Calculated properties

According to B2GP-PLYP-D3(BJ)//ωB97X-D3(BJ), the gas-phase dissociative electron attachment e⁻ + MoO2(Me-amd) → MoO2⁻ + Me-amd (Me-amd: N,N'-dimethylacetamidinato) (remark: not checked against measurements) has a 0 K thermochemical limit for the reaction of 3.42 eV. At the PBE0-D3(BJ)//ωB97X-D3(BJ) level, the appearance of Br⁺ from gaseous AlBr$_{2}$I under electron impact (co-products: AlBrI + 2 e⁻) (remark: not checked against measurements) shows a 0 K thermochemical limit for the reaction of 15.80 eV. According to CCSD(T)//ωB97X-D3(BJ), the I-loss channel forming CuI⁻ in DEA to gaseous CuI$_{2}$ (remark: not checked against measurements) has a 0 K thermochemical limit for the reaction of 0.10 eV. According to r2SCAN-D4//ωB97X-D3(BJ), ion-pair production in the gas phase (e + Ru(OH)$_{2}$ → Ru(OH)⁺ + OH⁻ + e) (remark: not checked against measurements) has a 0 K thermochemical limit for the reaction of 10.10 eV. According to B2GP-PLYP-D3(BJ)//ωB97X-D3(BJ), the gas-phase dissociative ionization e⁻ + Cu(acac)(C2H4) → Cu(C2H4)⁺ + acac + 2 e⁻ (acac: acetylacetonato) (remark: not checked against measurements) has a 0 K thermochemical limit for the reaction of 10.89 eV. At the B2GP-PLYP-D3(BJ)//ωB97X-D3(BJ) level, the gas-phase dissociative electron attachment e⁻ + MoCp(CO)2(NO) → MoCp(CO)(NO)⁻ + CO (remark: not checked against measurements; spin-contaminated) shows a 0 K thermochemical limit for the reaction of 1.28 eV. According to r2SCAN-D4//ωB97X-D3(BJ), the gas-phase dissociative electron attachment e⁻ + Fe(CO)4(CNMe) → Fe(CO)3(CNMe)⁻ + CO (CNMe: methyl isocyanide) (remark: not checked against measurements; the double hybrid and the other functionals disagree) has a 0 K thermochemical limit for the reaction of -0.18 eV. At the PBE0-D3(BJ)//ωB97X-D3(BJ) level, the gas-phase dissociative ionization e⁻ + BMe(NH2) → B(NH2)⁺ + CH3 + 2 e⁻ (remark: not checked against measurements) shows a 0 K thermochemical limit for the reaction of 11.97 eV. According to r2SCAN-D4//ωB97X-D3(BJ), the gas-phase dissociative ionization e⁻ + NsBu2 → CH3CH2CH(CH3)N + CH3CHCH2CH3⁺ + 2 e⁻ (parent molecule: di-sec-butylaminyl radical) (remark: not checked against measurements) has a 0 K thermochemical limit for the reaction of 10.18 eV. According to PBE0-D3(BJ)//ωB97X-D3(BJ), the gas-phase dissociative electron attachment e⁻ + Al(OEt) → Al⁻ + OEt (remark: not checked against measurements; a structure keeps a stray imaginary mode) has a 0 K thermochemical limit for the reaction of 4.26 eV. At the PBE0-D3(BJ)//ωB97X-D3(BJ) level, the electron-induced fragmentation of a free Sr(O$_{2}$CH) molecule into a singly charged strontium cation, neutral O$_{2}$CH and 2 outgoing electrons (remark: not checked against measurements) shows a 0 K thermochemical limit for the reaction of 10.30 eV. According to CCSD(T)//ωB97X-D3(BJ), the gas-phase ion-pair formation e⁻ + 4-FC6H4NH2 → C6H5FN⁺ (SMILES [NH]c1ccc(F)cc1) + H⁻ + e⁻ (parent molecule: 4-fluoroaniline) (remark: not checked against measurements) has a 0 K thermochemical limit for the reaction of 10.97 eV.